Computed values

NdCoAsO (P4/nmm, tetragonal), (101) slab, d$_{slab}$ = 3.5 Å
functional: PBEsol+SOC
vacuum work function: 4.0 eV

TaB2 (I41/amd), (100) surface, 7.9 Å film
functional: HISS
vacuum work function: 5.1 eV
measured: TaB2 (P6/mmm): work function 4.09 eV (298 K)

Nb$_3$C$_2$ (R$\bar{3}$c, rhombohedral), (0001) slab, d$_{slab}$ = 7.5 Å
functional: DFT-PBEsol
vacuum work function: 4.7 eV

Ag$_5$Cu$_2$ (R$\bar{3}$m, rhombohedral), (11$\bar{2}$0) slab, d$_{slab}$ = 7.0 Å
functional: BEEF-vdW
vacuum work function: 4.4 eV

SrRuSb$_2$ (P4/nmm, tetragonal), (100) slab, d$_{slab}$ = 6.5 Å
functional: r2SCAN+D3(BJ)-ATM
vacuum work function: 3.5 eV

MnRuIrGe (F$\bar{4}$3m, cubic), (110) slab, d$_{slab}$ = 6.3 Å
functional: DFT-r2SCAN
vacuum work function: 4.6 eV

Hf2WSi2 (P4/mbm), (101) surface, 13.0 Å film
functional: HISS
vacuum work function: 3.8 eV

Mg$_2$Pd$_4$Sn$_3$, (001) slab, film thickness ca. 9 Å, {0001} surface in the underlying hexagonal setting, Pb substitution at the outermost Sn positions
functional: DFT-r2SCAN
vacuum work function: 4.3 eV

PdAu$_8$ (I4/mmm, tetragonal), (110) slab, d$_{slab}$ = 12.2 Å
functional: DFT-r2SCAN
vacuum work function: 5.1 eV

MnAg$_3$Se$_4$ (I$\bar{4}$2m, tetragonal), (100) slab, d$_{slab}$ = 5.8 Å
functional: AM05
vacuum work function: 5.1 eV

IrCoPtAl (P4mm, tetragonal), (110) slab, d$_{slab}$ = 7.8 Å
functional: HISS
vacuum work function: 4.8 eV

NbMo$_2$Se$_4$Te$_2$ (Cm, monoclinic), two-dimensional crystal, 2 ML
functional: r2SCAN+D3(BJ)
vacuum work function: 5.4 eV

MgGa$_2$, (0001) slab, thickness ~10 Å, Sn replacing the outermost Ga atoms
functional: TASK
vacuum work function: 4.4 eV

Mg6Pd2Zn (P-3m1), (11-20) surface, 9.2 Å film
functional: HISS
vacuum work function: 3.9 eV

Mo$_3$Ru$_5$ (P$\bar{6}$m2, hexagonal), (11$\bar{2}$0) slab, d$_{slab}$ = 4.1 Å
functional: DFT-r2SCAN
vacuum work function: 4.1 eV

TaMo$_2$C, (11$\bar{2}$0) slab, around 8 Å in thickness, indices relative to the ordered structure's axes, outermost Mo exchanged for W
functional: DFT-PBEsol
vacuum work function: 4.2 eV

Sc$_2$As (P4/nmm, tetragonal), (100) slab, d$_{slab}$ = 11.8 Å
functional: DFT-HSE06
vacuum work function: 3.5 eV

Mg$_2$YAs$_2$ (P$\bar{3}$m1, trigonal), (11$\bar{2}$0) slab, d$_{slab}$ = 10.7 Å
functional: optB88-vdW
vacuum work function: 3.7 eV

MgTiIrPt (I$\bar{4}$m2, tetragonal), (100) slab, d$_{slab}$ = 10.3 Å
functional: WC
vacuum work function: 4.4 eV

Ni$_2$ZrGe$_2$ (I4/mmm, tetragonal), (100) slab, d$_{slab}$ = 5.7 Å
functional: DFT-PBEsol
vacuum work function: 4.5 eV

Nb8V2Mo, (100) film, about 8 Å thick (on the ordered crystal's own axes)
functional: DFT-HSE06
vacuum work function: 4.0 eV

Pt$_3$Cu (P4/mmm, tetragonal), (110) slab, d$_{slab}$ = 3.9 Å
functional: DFT-PBEsol
vacuum work function: 5.7 eV

CoCu$_4$, (0001) slab, parent-cubic {111} orientation, with a thickness of about 10 Å
functional: DFT-r2SCAN
vacuum work function: 4.9 eV

Ca3Ag2 (P4/mbm), (101) surface, 11.4 Å film
functional: DFT-PBEsol
vacuum work function: 3.0 eV

In$_2$GaN$_3$ (P$\bar{3}$m1, trigonal), (11$\bar{2}$0) slab, d$_{slab}$ = 9.6 Å
functional: DFT-r2SCAN
vacuum work function: 4.8 eV

mitrofanovite Pt$_3$Te$_4$, (11$\bar{2}$0) slab, d$_{slab}$ = 6.0 Å
functional: DFT-PBEsol
vacuum work function: 4.8 eV

Ba4CaZn, (101) film, about 8 Å thick (on the ordered crystal's own axes)
functional: v2-sregTM
vacuum work function: 2.4 eV

SrIrGe$_3$ (I4mm, tetragonal), (100) slab, d$_{slab}$ = 13.3 Å
functional: DFT-HSE06
vacuum work function: 3.9 eV

WIr3Co2 (C2/m), (110) surface, 5.1 Å film
functional: DFT-r2SCAN
vacuum work function: 4.7 eV

TiMnRhGe (F$\bar{4}$3m, cubic), (110) slab, d$_{slab}$ = 8.4 Å
functional: DFT-HSE06
remark: doubtful
vacuum work function: 4.5 eV

Mn$_2$Co$_2$SiGe (P$\bar{6}$m2, hexagonal), (11$\bar{2}$0) slab, d$_{slab}$ = 4.0 Å
functional: DFT (LDA)
vacuum work function: 4.8 eV

Ca4PdIn (C2/c), (001) surface, 5.6 Å film
functional: DFT-r2SCAN
vacuum work function: 2.8 eV